Computed values

AlSb in F-43m by GGA-PBE (remark: doubtful) → orientationally averaged electronic relative permittivity ε_r,∞ 12.04, long-wavelength refractive index n_∞ averaged over polarisation directions 3.470; vs observed: electronic permittivity 10.2 (cubic), refractive index 3.4 (zincblende, 300 K)
BaMnSb₂ in I4/mmm, at 4 GPa by WC → computed E_gap 0.00 eV
Bi₂Te₃ in R-3m, -0.5% equibiaxial strain in (0001) by PBE+D3(BJ) → computed smallest direct gap 0.267 eV; vs observed: unstrained Bi2Te3 (R-3m): smallest direct gap 0.18 eV
Ta₂Nb₃C₂N₃ in Amm2 by PET-MAD-S 1.6 (machine-learned potential) → mean atomic volume 11.1 Å³/atom